DFT results

- orthorhombic BaSrZrTiO6 (Pmmm): HSEsol (remark: doubtful: it includes the strain energy of another functional's geometry) mixing energy relative to Ba2ZrTiO6 and Sr2ZrTiO6 in the P4/mmm structure 2.083 meV per atom